| Formula | Symmetry | Case | Method | Result |
|---|---|---|---|---|
| tetragonal MgCu2SnTe4 | I-42m | - | HSE06 | calculated smallest valence-to-conduction band gap at the same k-point 0.986 eV; orientationally averaged effective hole mass (harmonic average) 0.227 m₀ |
| rhombohedral Co3GaVSe8 | R3m | - | PET-OMat-S (machine-learned potential) | polycrystalline shear modulus in the Voigt-Reuss-Hill approximation 34.16 GPa; E_VRH 86.38 GPa; elastic stiffness constant C11 127.1 GPa; elastic stiffness constant C12 41.51 GPa; elastic stiffness constant C13 27.33 GPa; elastic stiffness constant C33 107.3 GPa |
| cubic CaTiF6 | Fm-3m | - | HSE06+BSE | binding energy E_bind of the lowest momentum-direct exciton 3.778 eV; spectral position of the lowest-energy bright exciton 4.447 eV; n_BSE(589 nm) 1.566 |
| tetragonal ScTiPd6 | P4/mmm | +1% biaxial strain in the (001) plane | OFR2 | E_strain 1.662 meV per atom; ⟨σ_∥⟩ (tension positive) 1.898 GPa |